Simulation summary

At the LC-ωPBE + transition-state theory with a kT/h prefactor level, an O vacancy near the interface of SiO2 on 4H-SiC, polar (0001)/(000-1) faces (3.5 Å into the amorphous SiO2 from interface 1, the Si face, (0001), of 4H-SiC against SiO2, total charge 0, reaction: Si-Si + a free H atom → Si• + H-Si, or a bridge of H) (remark: one path at one site in one model; the products have a lower arrangement; not checked against measurements) shows a log10 of the zero-point-corrected reverse rate per second (at 125 °C) of -12.1 and a log10 of the zero-point-corrected reverse rate per second (at 400 °C) of -1.7. At the r2SCAN + transition-state theory with a kT/h prefactor level, a regular Ge-Ge bond near the interface of GeO2 on Ge(001) (1.1 Å into the Ge from interface 1, total charge 0, reaction: Ge-Ge + HCl → Ge-Cl + H-Ge) (remark: one path at one site in one model; may include a change elsewhere in the stack; an end point may not be fully relaxed; the path dips below its end; not checked against measurements) shows a log10 of the zero-point-corrected reverse rate per second (at 125 °C) of 7.1 and a log10 of the zero-point-corrected reverse rate per second (at 400 °C) of 9.7.